Calculated properties

PBEsol run on RhCuAl4 (I422, #97), manganese-for-copper substitution (Mn_Cu), 1 in every 4 substituted finished: near-Fermi-level density of states (DOS, window half-width ≈ 0.4 eV) = 0.438 states/eV per atom, degree of spin polarisation around EF = -2.66 %, highest spin moment of any atom = 1.747 μB
PBEsol run on FePd (P63/mmc, #194) finished: near-Fermi-level density of states (DOS, window half-width ≈ 0.4 eV) = 0.903 states/eV per atom, degree of spin polarisation around EF = -59.66 %, highest spin moment of any atom = 2.844 μB; vs observed: FePd (CuAu (L1_0) type, ordered, P4/mmm): ordered moment = 2.9 μB (for Fe, extrapolated to 0 K, neutron diffraction and magnetization)